DFT results

Within r2SCAN-D4//ωB97X-D3(BJ), the gas-phase dissociative ionization e⁻ + PbOF2 → PbOF + F⁺ + 2 e⁻ (remark: not checked against measurements) is found to have a thermochemical threshold energy at 0 K of 19.83 eV.

the gas-phase ion-pair formation e⁻ + Ru(C6H6)(C4H6) → Ru(C4H6)⁻ + C6H6⁺ + e⁻ (ligand: butadiene) was studied in ωB97M-V//ωB97X-D3(BJ) (remark: not checked against measurements), where its thermochemical threshold energy at 0 K equals 11.79 eV.

the gas-phase dissociative electron attachment e⁻ + cod → C8H11⁻ (SMILES [CH]1/C=C\CC/C=C\C1) + H (parent molecule: 1,5-cyclooctadiene) was studied in CCSD(T)//ωB97X-D3(BJ) (remark: not checked against measurements), where its thermochemical threshold energy at 0 K equals 3.03 eV.

the gas-phase dissociative electron attachment e⁻ + SnH2(OMe) → SnH2⁻ + OCH3 was studied in r2SCAN-D4//ωB97X-D3(BJ) (remark: not checked against measurements), where its thermochemical threshold energy at 0 K equals 0.85 eV.

the gas-phase ion-pair formation e⁻ + Mo(O)EtCl → Mo(O)Et⁺ (rearranged) + Cl⁻ + e⁻ was studied in ωB97M-V//ωB97X-D3(BJ) (remark: not checked against measurements; a ground state's spin is unsure), where its thermochemical threshold energy at 0 K equals 8.14 eV.

Within ωB97M-V//ωB97X-D3(BJ), the gas-phase dissociative electron attachment e⁻ + TiFCl2 → TiFCl + Cl⁻ (remark: not checked against measurements) is found to have a thermochemical threshold energy at 0 K of 1.02 eV.

Within r2SCAN-D4//ωB97X-D3(BJ), the gas-phase dissociative electron attachment e⁻ + In(Me-amd) → In⁻ + Me-amd (Me-amd: N,N'-dimethylacetamidinato) (remark: not checked against measurements; an atom's spin-orbit lowering may be too small) is found to have a thermochemical threshold energy at 0 K of 2.67 eV.

the gas-phase dissociative ionization e⁻ + BH2(OSiMe3) → BH2⁺ + OSiMe3 + 2 e⁻ was studied in r2SCAN-D4//ωB97X-D3(BJ) (remark: not checked against measurements), where its thermochemical threshold energy at 0 K equals 14.78 eV.